Simulation summary

[r2SCAN] Au1 Ba1 Ga1 Sr1 in Amm2, no. 38: electrons per atom (filled shells, Ga 4p) = 3.1, band centre from the Fermi level (filled shells, Ga 4p) = -1.57 eV
[r2SCAN+rVV10] C11H10N2 in P-1: electrons per atom (filled shells, C 2p) = 2.8, band centre from the valence band top (filled shells, C 2p) = -4.55 eV, electrons per atom (filled shells, H 1s) = 0.7, band centre from the valence band top (filled shells, H 1s) = -5.51 eV, electrons per atom (filled shells, N 2p) = 3.4, band centre from the valence band top (filled shells, N 2p) = -5.11 eV